DFT results

[HSE06] Na2SrV3O9 (P21/c): theoretical VBM–CBM gap = 3.47 eV
[r2SCAN] K2Ca2(CO3)3 (R3): mean K Bader volume = 19.6 Å^3, mean Ca Bader volume = 11.7 Å^3, mean C Bader volume = 3.2 Å^3, mean O Bader volume = 15.4 Å^3
[r2SCAN] DyCo₃B₂ (P6/mmm) (remark: metallic, and in good metals electrons carry most of the heat): Pugh's ratio B/G = 1.50, speed of longitudinal sound waves = 6.52 km/s, S-wave velocity VS = 3.88 km/s, Debye velocity = 4.29 km/s, Debye temperature = 580 K, minimum phonon thermal conductivity = 1.6 W m-1 K-1
[r2SCAN] Y₃C₂Sb (P6₃/mmc): N_4d(EF) of Y in states/(eV·Y atom) = 0.34, N_2p(EF) of C in states/(eV·C atom) = 0.80, N_5s(EF) of Sb in states/(eV·Sb atom) = 0.023, N_5p(EF) of Sb in states/(eV·Sb atom) = 0.50